[r2SCAN+rVV10] single Na atom on free-standing ML h-BN with an B-rich 5-7 tilt grain boundary (B-B bonds, misorientation 21.8°), at the first-order saddle point of the penetration path: z − z_mid, with z_mid the mid-plane of the sheet = -0.02 Å, atoms-in-molecules (AIM) charge on Na = 0.83 e, Hirshfeld moment on Na = 0.07 μ_B, total spin moment M_tot = 1 μ_B, shortest Na–N distance d_min = 1.98 Å, shortest Na–B distance d_min = 2.10 Å
[r2SCAN+rVV10] HCOOH adsorbed on Ir(111), with a quarter layer of O in fcc hollows (2×2), coverage 0.98 per nm², intact: Q_Bader(adsorbate), net = 0.08 e, change in surface work function due to the adsorbate = -0.72 eV
[r2SCAN+rVV10//rev-vdW-DF2] CH3 adlayer on the Al/Ni-terminated NiAl(110) surface, surface cell area 0.94 nm² (remark: not checked against measurements): mean energy of adsorption per adsorbed species at 1.1 nm⁻² (more negative = stronger binding, zero = unbound) = -1.69 eV, mean energy of adsorption per adsorbed species at 7.5 nm⁻² (more negative = stronger binding, zero = unbound) = -1.68 eV, mean energy of adsorption per adsorbed species at 8.5 nm⁻² (more negative = stronger binding, zero = unbound) = -1.70 eV, mean energy of adsorption per adsorbed species at 9.6 nm⁻² (more negative = stronger binding, zero = unbound) = -1.59 eV, mean energy of adsorption per adsorbed species at 10.7 nm⁻² (more negative = stronger binding, zero = unbound) = -1.45 eV
[optB88-vdW//rev-vdW-DF2] the reaction Al(CH3)2* + MoO2I2* → Al(CH3)2I* + MoO2I* on Mo(321) (remark: the same calculation in rev-vdW-DF2 missed its lab check; the barrier may be too low, as DFT didn't follow the whole path; only an estimate, as no saddle converged; the top lies below the separated reactants or products): Ea relative to separately adsorbed reactants = 0.14 eV
[scalar-relativistic r2SCAN] isolated system of one neutral manganese atom and one neutral arsenic atom, lowest-energy state found, μ > 0 for As(δ+) polarity: dipole moment μ at an interatomic distance of 1.2 Å = 0.91 D, dipole moment μ at an interatomic distance of 1.3 Å = -0.18 D, dipole moment μ at an interatomic distance of 1.4 Å = -0.97 D, dipole moment μ at an interatomic distance of 1.5 Å = -1.56 D, dipole moment μ at an interatomic distance of 1.6 Å = -2.05 D, dipole moment μ at an interatomic distance of 1.8 Å = -2.81 D
[r²SCAN] Si2Ti [Fddd], O bound to the Si vacancy (remark: not checked against measurements): log₁₀ cv for 50% O trapping at 100 °C (cv in vacancies per host atom) = -27.4, log₁₀ cv for 50% O trapping at 400 °C (cv in vacancies per host atom) = -15.3, log₁₀ cv for 50% O trapping at 800 °C (cv in vacancies per host atom) = -9.7
[r2SCAN+rVV10] Sr-doped tetragonal (P42/nmc) HfO2 with Sr on 6.25% of cation sites and compensating vacancies on 3.12% of O sites, in-plane lattice fixed to the polar phase's (001) plane at 0% biaxial strain, most stable orientation of this phase, one Hf30Sr2O62 special quasirandom structure (remark: not checked against measurements; the tetragonal cell is distorted, and is tetragonal only on average): shortest lattice parameter of the pseudocubic cell = 5.021 Å, pseudocubic lattice parameter bpc, with apc ≤ bpc ≤ cpc = 5.096 Å, largest of the three pseudocubic cell lengths = 5.258 Å
[DD-RSH-CAM] GaInO4Zn [R3m], Zr-for-In substitution (Zr_{In}): minimum Zr–O interatomic distance in charge state +1 = 2.09 Å, displacement of Zr from the lattice site in charge state +1 = 0.21 Å
[HSE06-D3(BJ)//r2SCAN+rVV10] amorphous Al2O3 surface bearing 7.2 OH groups per nm², reaction O-H* + MoCp2H2 → O-MoH2(C5H5)* + CpH (MoCp2H2 = bis(cyclopentadienyl)dihydridomolybdenum) at a full inhibitor layer of (dimethylamino)trimethylsilane (bound by SiMe3(NMe2) + H* → SiC3H9* + C2H7N; 2.7 per nm²), 1.11 nm² supercell (remark: not checked against measurements; from a constrained structure, not a true saddle; one patch of a glass that a learned potential made; the slab has a lower form): ΔETS (vs. separated reactants) = 4.08 eV, activation barrier from the adsorbed state = 4.82 eV, ΔETS, inhibited minus uninhibited surface, each at its best site = 3.43 eV
[transition-state theory on ωB97M-V//r2SCAN+rVV10] H-covered Ge(111), reaction SiH4(g) + H* → SiH3* + H2(g) (exchange with a surface group; the molecule's Si atom gives one of its own H atoms to the leaving group, and takes the surface's) at a surface Ge atom, 1.25 nm² cell (remark: not checked against measurements): decadic logarithm of the rate per available site in 1/s, from the gas phase over the barrier, at 1 Torr and 300 °C = -15.0, decadic logarithm of the rate per available site in 1/s, from the gas phase over the barrier, at 1 Torr and 400 °C = -11.9, decadic logarithm of the rate per available site in 1/s, from the gas phase over the barrier, at 1 Torr and 500 °C = -9.5, log₁₀ of the first-order rate constant for reaction from the adsorbed state, in s⁻¹, at 300 °C = -7.7
[HSE06 on r2SCAN+rVV10 geometries] polar o-HfO2 with 6.25% of the cations replaced by Ti, film orientation (001), biaxial strain -1%, one Hf30Ti2O64 SQS, switching path: uniform, via tetragonal: calculated E_gap (at the transition state) = 4.8 eV
[PBEsol + defect scattering theory] MoSi2 [I4/mmm], antisite Mo on the Si sublattice (Mo_{Si}) (remark: not checked against measurements; only the initial slope, as a whole at.% may add far less; may not be converged with the cell's size; it's magnetic in only some functionals): orientationally averaged specific residual resistivity (dilute limit) = 70.2 μΩ cm per at.%
[HSE06 on r2SCAN geometries (VASP)] Si [P63/mmc], B on Si's site at the I3 (T2) stacking fault on (0001), charge -1, relative to its site in the bulk (remark: not checked against measurements): site energy at 1.2 Å from the fault center (hexagonal stacking) = -0.012 eV, site energy at 2.0 Å from the fault center (cubic stacking) = -0.041 eV, site energy at 4.3 Å from the fault center (cubic stacking) = -0.041 eV
[DD-r2SCAN] baddeleyite-type HfO2, Cu-for-Hf substitution (Cu_{Hf}), global-minimum configuration found for each charge state (remark: the spin is unsure; the supercell may bias an open shell's anisotropy; not checked against measurements): lowest of the three principal elastic dipole components, charge -1, Fermi level pinned to the VBM (positive = lattice dilation) = -11.1 eV, second-largest principal value of the elastic dipole tensor Pij at q = -1 with the Fermi level at the valence band edge (positive sign for expansion) = -2.3 eV, largest principal elastic dipole component, q = -1, Fermi level referenced to and set at the VBM (positive sign for lattice dilation) = 2.0 eV
[RPBE ΔSCF on r2SCAN+rVV10 geometries] bare Rh(111), surface Rh atom (bonded to 9 Rh, and to S of the adsorbate; 0.1 Å above the adsorbate-free surface's top heavy atom) beside intact adsorbed thiophene, coverage 1.01 per nm² (remark: its lab check passed, but had no case like this; at best metastable, as a reacted form is lower): Rh 3d5/2 binding energy (referenced to the Fermi level, calibrated to one measured line) = 307.11 eV, binding energy offset of the rhodium 3d5/2 photoemission peak from the substrate's own peak = -0.11 eV
[PBE0-D3(BJ)//ωB97X-D3(BJ)] gas-phase dissociative ionization e⁻ + Ge(iPr)Cl3 → GeCl3 + iPr⁺ + 2 e⁻ (remark: not checked against measurements): 0 K thermochemical limit for the reaction = 10.38 eV